Q: What does rev-vdW-DF2 give for F_Ir in Ir(111) (site depth 4.4 Å) (remark: this method missed its lab check on pure metals)?
A: The substitution energy of F for Ir (F referenced to gas-phase HF minus ½ H2, Ir to solid Ir) is 4.56 eV.

Task: estimate the B2GP-PLYP-D3(BJ)//ωB97X-D3(BJ) result for the gas-phase dissociative ionization e⁻ + AlH2(hmds) → AlH(hmds) + H⁺ + 2 e⁻ (hmds: bis(trimethylsilyl)amido) (remark: not checked against measurements).
Answer: 0 K thermochemical threshold energy 17.10 eV

Q: What does HSE06 on HSE06+D3(BJ) geometries give for an O atom (bonded to 4 Al at 1.83 to 2.06 Å; 3.1 Å into the amorphous Al2O3 from the interface) in a stack of a-Al2O3/1L-WSe2 heterostructure (remark: one small model of the interface)?
A: The net charge on O from ground-state IAO population analysis is -0.88 e.

Q: What does r2SCAN meta-GGA give for a Zn atom (bonded to 4 O; to 3 O without the defect; 2.53 Å from the defect) at interstitial H (charge -1; as a hydroxyl; nearest metals Zn at 2.2 Å, In at 2.4 Å, Zn at 2.5 Å, In at 2.6 Å and Zn at 2.6 Å) in amorphous In-Zn oxide (In:Zn = 1:3) (remark: not checked against measurements; a learned potential made the glass; it may ionize in a larger cell; metals trap two of the electrons, and in HSE06 such forms are almost never as stable as charge +1; includes a lasting rearrangement of the glass; without the cell's charged background, about 0.2 eV higher per unit of positive charge; with the core hole its sign may differ)?
A: The initial-state ΔBE(Zn 1s) vs. the Zn mean in the defect-free film is 0.25 eV and the initial-state contribution to the Zn 1s binding energy shift, referenced to the same atom with no defect present is -0.17 eV.

Q: What does scalar-relativistic r²SCAN give for an isolated neutral Ti–Cd atom pair (lowest electronic state found, spin-unrestricted)?
A: The spin-squared expectation value ⟨S²⟩ at 2.2 Å is 6.01, the spin-squared expectation value ⟨S²⟩ at 2.4 Å is 6.01 and the spin-squared expectation value ⟨S²⟩ at 2.6 Å is 6.01.

Q: What does LC-ωPBE-D3(BJ)/SMD//B3LYP-D4 give for Si–N bond cleavage in the silicon nitride cluster model Si(NHSiH3)3-NH2 by HF with H3PO4 in aqueous solution (3 further explicit waters, etchant at 1 mol/L, its parts already together, associative path) (remark: this method missed its lab check)?
A: The product-complex free energy at 25 °C, referenced to the free reactants is -78.1 kJ/mol.

Q: What does PBE0-D3(BJ) give for gaseous Ti(MeCp)I3?
A: The total dipole moment is 4.58 D, the HOMO level is -6.99 eV, the calculated ε_LUMO − ε_HOMO is 3.92 eV, the zero point energy is 303.5 kJ/mol, the molar entropy under standard conditions of pressure, 298 K is 491 J/(mol K) and the harmonic vibrational frequency of the most intense IR band is 851 cm⁻¹.

Q: What does DFT (PBEsol) give for the Σ83 (119)[1-10] symmetric tilt grain boundary in rock-salt TaC (remark: not checked against measurements)?
A: The σGB (grain boundary energy) is 2.152 J/m².

Q: What does CCSD(T)//PBE0-D3(BJ) give for the gas-phase reaction YCp3(AsH3) → YCp3 + AsH3 (remark: not checked against measurements)?
A: The DH_298 (bond dissociation enthalpy) is 41.0 kJ/mol.

Task: estimate the LAK on r²SCAN geometries result for an O atom (bonded to 2 In and 1 Ga; 3.28 Å from the defect) at interstitial H (charge +1; as a hydroxyl; nearest metals Ga at 2.3 Å, In at 2.6 Å, Ga at 2.6 Å, Zn at 2.7 Å and Ga at 2.9 Å) in InGaZnO4 with an amorphous structure (remark: such values missed their lab check; a learned potential made the glass).
Answer: ¹⁷O quadrupolar coupling constant C_Q 5.84 MHz

Task: estimate the r2SCAN meta-GGA result for the Σ13 (510)[001] symmetric tilt grain boundary in θ-CuAl2 (remark: not checked against measurements; a lower structure may exist; sensitive to the k-points).
Answer: σGB (grain boundary energy) 0.468 J/m² and excess volume per unit area 0.02 Å

Q: What does RPBE-D3//r²SCAN+rVV10 give for Ni(EtCp)2 adsorbed on α-cristobalite SiO2(101) with 4.9 single silanols per nm² (coverage 0.61 per nm², intact) (remark: the same calculation in r2SCAN+rVV10 missed its lab check)?
A: The adsorption energy (negative if bound) is -0.83 eV.

Task: estimate the r2SCAN meta-GGA result for one F atom replacing one O atom in amorphous In-Ga-Zn oxide (In:Ga:Zn atomic ratio 4:1:1) (charge +1, as a fluoride ion, with F bonded to In at 2.21 Å, In at 2.24 Å, In at 2.27 Å) (remark: a learned potential made the glass).
Answer: harmonic frequency of the defect's highest localized mode with the host clamped 370 cm⁻¹ and q_Bader of that F -0.81 e

Task: estimate the rev-vdW-DF2 on r²SCAN+rVV10 geometries result for one Fe atom on free-standing pristine monolayer 1T-PtSe2 (remark: the same calculation in r2SCAN+rVV10 missed its lab check; may not be converged).
Answer: ETS (through-sheet penetration, free atom = 0) -2.11 eV

Task: estimate the r²SCAN ΔSCF result for scandium substituting for aluminum in wurtzite aluminum nitride (space group P63mc, #186) (charge 0, atom: Al with 4 N at 1.89 to 1.93 Å, 4.9 Å from the defect) (remark: such values missed their lab check, which had only other elements).
Answer: Al 2p core-level shift relative to the perfect crystal 0.15 eV, initial-state contribution to the Al 2p core-level shift relative to the perfect crystal 0.17 eV and final-state relaxation contribution to the Al 2p BE shift from the perfect-lattice value -0.02 eV

Q: What does scalar-relativistic r²SCAN give for an isolated neutral Se–Os atom pair (lowest electronic state found)?
A: The highest occupied one-electron energy level at an internuclear separation of 0.35 Å is -3.72 eV, the highest occupied one-electron energy level at an internuclear separation of 0.4 Å is -4.35 eV, the highest occupied one-electron energy level at an internuclear separation of 0.45 Å is -4.27 eV, the highest occupied one-electron energy level at an internuclear separation of 0.5 Å is -4.45 eV, the highest occupied one-electron energy level at an internuclear separation of 0.6 Å is -4.24 eV and the highest occupied one-electron energy level at an internuclear separation of 0.7 Å is -4.38 eV.

Task: estimate the rev-vdW-DF2 result for pseudomorphic Ti on Pd(111) (remark: the same calculation in r2SCAN+rVV10 missed its lab check on wetting).
Answer: energy per atom to add ML 1, referenced to strain-free bulk metal (negative if wetting) -0.29 eV, formation energy per atom of monolayer 2 relative to the unstrained bulk metal -0.11 eV, formation energy per atom of monolayer 3 relative to the unstrained bulk metal 0.12 eV, Δγ for the first monolayer, bulk-metal reference -0.70 J/m², monolayer binding energy per adatom, relative to atoms in vacuum, for the first ML (> 0 if bound) 5.67 eV and subsurface burial energy of the first monolayer, per atom (negative if burial is favored) -1.21 eV

Task: estimate the r²SCAN+rVV10 result for an unsupported 6-cation-layer slab model of the brookite TiO2 (100) surface (indexed on a 9.2 × 5.4 × 5.1 Å cell, with 3 H2O taken up on each face per 28 Å² cell) (remark: not checked against measurements; some molecules are loosely bound and turn easily; sensitive to the arrangement of H; the k-mesh can miss a band edge).
Answer: mean electron affinity χ of the two faces, referenced to the bulk conduction band minimum 4.13 eV

Task: estimate the RPBE//rev-vdW-DF2 result for SiF3N(CH3)2/TaSi2(10-12) (Si-terminated) (remark: the same calculation in rev-vdW-DF2 missed its lab check).
Answer: adsorption energy E_ads (negative = bound) 0.30 eV and formation energy w.r.t. CH4(g), NH3(g), SiH4(g), HF(g) and H2(g) -1.34 eV

Q: What does PBE0-D3(BJ)//ωB97X-D3(BJ) give for electron-impact dissociative attachment of MoF3Cl3 gas forming MoF2Cl3 and F⁻ (remark: not checked against measurements)?
A: The 0 K thermochemical threshold energy is -0.31 eV.

Q: What does r²SCAN on r²SCAN+rVV10 geometries give for a freestanding (101)-oriented ZrO2 thin film 8 cation layers thick, cut from the ferroelectric orthorhombic Pca2_1 phase (polar axis c, with 2 H2O taken up on each face per 37 Å² cell) (remark: not checked against measurements)?
A: The parent bulk phase energy with the monoclinic (P21/c) bulk set to zero is 50.0 meV per cation.

Q: What does rev-vdW-DF2 give for the reaction cyclo[CH2CH2CH2CH2CH2]* → cyclo[CH2CH2CH2CH2CH]* + H* on Si-terminated ZrSi2(021) (axes c < a < b) (remark: not checked against measurements)?
A: The surface reaction energy ΔE, each adsorbate in its own cell is -0.74 eV.

Task: estimate the r2SCAN meta-GGA result for the Σ11 (7 7 10)/(1 1 14)[1-10] asymmetric tilt grain boundary in bcc W (remark: not checked against measurements).
Answer: work of separation relative to the crystal's relaxed free surfaces 5.36 J/m² and perfect-crystal cleavage energy for the planes of the boundary 8.14 J/m²

Task: estimate the r2SCAN meta-GGA result for an O atom (bonded to 4 In; 3.53 Å from the defect) at interstitial H (charge -1; as H on metal; nearest metals In at 1.9 Å, In at 2.0 Å, In at 2.9 Å, In at 3.0 Å and In at 3.2 Å) in In2O3 with an amorphous structure (remark: not checked against measurements; a learned potential made the glass; usually not the lowest form at this charge; without the cell's charged background, about 0.2 eV higher per unit of positive charge; with the core hole its sign may differ).
Answer: initial-state ΔBE(O 1s) vs. the O mean in the defect-free film -0.30 eV and initial-state contribution to the O 1s binding energy shift, referenced to the same atom with no defect present -0.09 eV